Simulation summary

At the r2SCAN meta-GGA level, a Zn atom (bonded to 3 O; 3.83 Å from the defect) at an O vacancy (charge 0; the missing O was bonded to 4 Zn; nearest metals Zn at 1.6 Å, Zn at 1.7 Å, Zn at 1.7 Å, Zn at 1.9 Å and Zn at 3.7 Å) in amorphous Ga-Zn oxide (Ga:Zn = 1:5) (remark: such values missed their lab check; a learned potential made the glass) shows a ⁶⁷Zn C_Q of 58.7 MHz and a quadrupolar asymmetry parameter η_Q of 0.29.

At the LAK on r2SCAN geometries level, a Zn atom (bonded to 5 O; 3.82 Å from the defect) at interstitial H (charge +1; as a hydroxyl; nearest metals Zn at 2.4 Å, Ga at 2.6 Å, Ga at 2.6 Å, In at 3.1 Å and Zn at 3.2 Å) in amorphous InGaZnO4 with a low mass density of 5.53 g cm⁻³ (remark: such values missed their lab check; a learned potential made the glass) shows a ⁶⁷Zn C_Q of -20.7 MHz.

At the HSE06 on r2SCAN geometries level, a Zn atom (bonded to 3 O; to 4 O without the defect; 1.53 Å from the defect) at an O vacancy holding one H (charge -1; as H on metal; the missing O was bonded to 2 Ga and 1 Zn; nearest metals Ga at 1.4 Å, Zn at 1.5 Å, Ga at 2.1 Å, Zn at 3.1 Å and Ga at 3.3 Å) in amorphous GaZnO_x (Ga/Zn = 2/1) (remark: such values missed their lab check; a learned potential made the glass; metals trap two of the electrons, and in HSE06 such forms are almost never as stable as charge +1) shows a ⁶⁷Zn C_Q of 16.2 MHz.

At the r2SCAN meta-GGA level, a Zn atom (bonded to 5 O; 3.54 Å from the defect) at interstitial H (charge +1; as a hydroxyl; nearest metals In at 2.6 Å, In at 2.7 Å, Zn at 2.9 Å, In at 3.2 Å and In at 3.3 Å) in amorphous In-Ga-Zn oxide (In:Ga:Zn = 4:2:3) (remark: such values missed their lab check; a learned potential made the glass) shows a ⁶⁷Zn C_Q of 22.0 MHz and a quadrupolar asymmetry parameter η_Q of 0.15.